DFT results

When the gas-phase dissociative ionization e⁻ + SiH3Et → SiH3⁺ + C2H5 + 2 e⁻ is calculated with r²SCAN-D4//ωB97X-D3(BJ) (remark: not checked against measurements), the thermochemical threshold energy at 0 K is 11.58 eV.
When the production of OH⁻ plus HfO by dissociative attachment of a free electron to vapor-phase HfO(OH) is calculated with PBE0-D3(BJ)//ωB97X-D3(BJ) (remark: not checked against measurements), the thermochemical threshold energy at 0 K is 3.21 eV.
When Cl-atom loss on electron ionization of gaseous CrOCl (products: CrO⁺ + Cl + 2 e⁻) is calculated with ωB97M-V//ωB97X-D3(BJ) (remark: not checked against measurements), the thermochemical threshold energy at 0 K is 12.36 eV.
We ran B2GP-PLYP-D3(BJ)//ωB97X-D3(BJ) on F-atom loss on electron ionization of gaseous NbF3Cl2 (products: NbF2Cl2⁺ + F + 2 e⁻) (remark: not checked against measurements) and found that its thermochemical threshold energy at 0 K is 12.84 eV.
We ran r²SCAN-D4//ωB97X-D3(BJ) on the gas-phase dissociative ionization e⁻ + GaMe2(GeH3) → GaMe2⁺ + GeH3 + 2 e⁻ (remark: not checked against measurements) and found that its thermochemical threshold energy at 0 K is 8.77 eV.
When the gas-phase ion-pair formation e⁻ + In(CH2SiMe3)Cl2 → In(CH2SiMe3)Cl⁺ + Cl⁻ + e⁻ is calculated with ωB97M-V//ωB97X-D3(BJ) (remark: not checked against measurements), the thermochemical threshold energy at 0 K is 6.97 eV.
When the gas-phase dissociative ionization e⁻ + GaH2(NEt2) → GaH(NEt2) + H⁺ + 2 e⁻ is calculated with r²SCAN-D4//ωB97X-D3(BJ) (remark: not checked against measurements), the thermochemical threshold energy at 0 K is 16.95 eV.
We ran ωB97M-V//ωB97X-D3(BJ) on the gas-phase dissociative ionization e⁻ + Hf(OMe)4(OH2) → Hf(OMe)4⁺ + H2O + 2 e⁻ (remark: not checked against measurements) and found that its thermochemical threshold energy at 0 K is 9.56 eV.
When the appearance of H⁺ from gaseous CHI under electron impact (co-products: CI + 2 e⁻) is calculated with r²SCAN-D4//ωB97X-D3(BJ) (remark: a ground state's spin is unsure), the thermochemical threshold energy at 0 K is 16.90 eV.
When the appearance of F⁺ from gaseous CF3OCH3 under electron impact (co-products: CH3OCF2 + 2 e⁻) (parent molecule: methyl trifluoromethyl ether) is calculated with B2GP-PLYP-D3(BJ)//ωB97X-D3(BJ) (remark: this method's mean absolute error is over its lab check's limit), the thermochemical threshold energy at 0 K is 22.71 eV.
When dissociative electron attachment to gas-phase SbF2Br yielding Br⁻ and SbF2 is calculated with r²SCAN-D4//ωB97X-D3(BJ) (remark: not checked against measurements), the thermochemical threshold energy at 0 K is -0.21 eV.
We ran B2GP-PLYP-D3(BJ)//ωB97X-D3(BJ) on the gas-phase dissociative ionization e⁻ + 2-C5F8 → CF3CFCCCF3⁺ + F + 2 e⁻ (parent molecule: octafluoro-2-pentyne) (remark: this method's mean absolute error is over its lab check's limit) and found that its thermochemical threshold energy at 0 K is 13.65 eV.
We ran PBE0-D3(BJ)//ωB97X-D3(BJ) on the gas-phase ion-pair formation e⁻ + SbH2(OMe) → SbH(OMe)⁺ + H⁻ + e⁻ (remark: not checked against measurements) and found that its thermochemical threshold energy at 0 K is 9.81 eV.
We ran r²SCAN-D4//ωB97X-D3(BJ) on the gas-phase dissociative ionization e⁻ + SiCl(OH) → SiCl + OH⁺ + 2 e⁻ (remark: not checked against measurements) and found that its thermochemical threshold energy at 0 K is 18.14 eV.
We ran CCSD(T)//ωB97X-D3(BJ) on the gas-phase ion-pair formation e⁻ + PH(iPr) → PH⁻ + iPr⁺ + e⁻ (remark: not checked against measurements) and found that its thermochemical threshold energy at 0 K is 9.09 eV.
We ran r²SCAN-D4//ωB97X-D3(BJ) on the appearance of Cl⁺ from gaseous AlFCl under electron impact (co-products: AlF + 2 e⁻) (remark: not checked against measurements) and found that its thermochemical threshold energy at 0 K is 16.26 eV.
We ran PBE0-D3(BJ)//ωB97X-D3(BJ) on the gas-phase dissociative ionization e⁻ + Ir(hfac)(C2H4)2 → Ir(hfac)(C2H4)⁺ + C2H4 + 2 e⁻ (hfac: hexafluoroacetylacetonato) (remark: not checked against measurements) and found that its thermochemical threshold energy at 0 K is 10.12 eV.
We ran ωB97M-V//ωB97X-D3(BJ) on the gas-phase dissociative ionization e⁻ + SnH2Et → SnHEt + H⁺ + 2 e⁻ (remark: not checked against measurements) and found that its thermochemical threshold energy at 0 K is 15.48 eV.
When the gas-phase ion-pair formation e⁻ + ScEtCl2 → ScCl2⁻ + C2H5⁺ + e⁻ is calculated with ωB97M-V//ωB97X-D3(BJ) (remark: not checked against measurements), the thermochemical threshold energy at 0 K is 9.28 eV.
We ran B2GP-PLYP-D3(BJ)//ωB97X-D3(BJ) on the gas-phase ion-pair formation e⁻ + nBu → C2H5⁻ + C2H4⁺ + e⁻ (parent molecule: butyl radical) (remark: not checked against measurements) and found that its thermochemical threshold energy at 0 K is 11.52 eV.
We ran ωB97M-V//ωB97X-D3(BJ) on the gas-phase dissociative electron attachment e⁻ + Ta(NtBu)Cl3 → Ta(NtBu)Cl2 + Cl⁻ (remark: not checked against measurements) and found that its thermochemical threshold energy at 0 K is 1.30 eV.
When the gas-phase dissociative electron attachment e⁻ + Ir(EtCp)(CO) → Ir(CO)⁻ + EtCp is calculated with r²SCAN-D4//ωB97X-D3(BJ) (remark: not checked against measurements; a ground state's spin is unsure), the thermochemical threshold energy at 0 K is 1.97 eV.
We ran PBE0-D3(BJ)//ωB97X-D3(BJ) on the gas-phase dissociative ionization e⁻ + Hf(NMe2)2(OEt) → Hf(NMe2)2 + OEt⁺ (rearranged) + 2 e⁻ (remark: not checked against measurements) and found that its thermochemical threshold energy at 0 K is 11.29 eV.
When e + SnF4(THF) → SnF4⁻ + THF (dissociative attachment, gas phase) (thf: tetrahydrofuran) is calculated with r²SCAN-D4//ωB97X-D3(BJ) (remark: not checked against measurements), the thermochemical threshold energy at 0 K is -1.45 eV.